DFT results

Crystal  Case  Method  Remark  Result
α-Al2O3  F replacing O (F_O), charge -1, atom: Al with 4 O at 1.86 to 2.42 Å and 1 F at 1.91 Å, 1.5 Å from the defect  PBEsol ΔSCF on r²SCAN geometries  such values missed their lab check, which had only other elements  Al 2p core-electron binding energy shift (ΔCEBE) relative to the pristine lattice -0.90 eV
amorphous-Al2O3/ZnO(11-20) stack  Al atom (bonded to 4 O at 1.77 to 1.79 Å; 0.8 Å into the amorphous Al2O3 from the interface) in a stack  r²SCAN ΔSCF on HSE06 geometries  atoms' shifts narrowly missed their lab check; one small model of the interface; the frozen core made Al's shifts 12% off in test molecules  Al 2p binding energy shift relative to the average inside the amorphous Al2O3 -0.13 eV
wurtzite AlN  vanadium replacing Al, charge +2, atom: Al with 4 N at 1.87 to 1.98 Å, 3.1 Å from the defect  r²SCAN ΔSCF  such values missed their lab check, which had only other elements  Al 2p core-electron binding energy shift (ΔCEBE) relative to the pristine lattice 1.14 eV; initial-state Al 2p binding-energy shift with respect to the pristine crystal 1.19 eV; final-state term of the Al 2p CLS (referenced to the defect-free bulk) -0.05 eV
amorphous Al2O3 film with TiN(001) top and bottom electrodes  Al atom (bonded to 5 O at 1.94 to 2.08 Å and 1 N at 2.04 Å; 2.3 Å into the amorphous Al2O3 from the electrode's outer plane) in a stack  LAK ΔSCF on r²SCAN geometries  atoms' shifts narrowly missed their lab check; one small model of the interface; the stack has a lower, rebuilt form; the shift's zero is unsure by a few tenths of an eV; the frozen core made Al's shifts 12% off in test molecules  ΔBE(Al 2p) vs. the mean in amorphous Al2O3 at 3–5.5 Å from the metal 0.06 eV
Al2O3-on-Al0.25Ga0.75N heterostructure with (0001) substrate orientation  Al atom (bonded to 5 O at 1.77 to 1.99 Å; 2.1 Å from the defect's centre; 1.9 Å into the amorphous Al2O3 from the interface at the Ga face (0001) of Al0.25Ga0.75N) at an O vacancy (charge +2; 0.8 Å into the amorphous Al2O3 from the interface at the Ga face (0001) of Al0.25Ga0.75N) in a stack  HSE06 ΔSCF  atoms' shifts narrowly missed their lab check; one small model of the interface; the glass has partly ordered; the frozen core made Al's shifts 12% off in test molecules; includes this model's interface dipole  Al 2p BE shift (reference: mean line position inside defect-free Al0.25Ga0.75N) 1.99 eV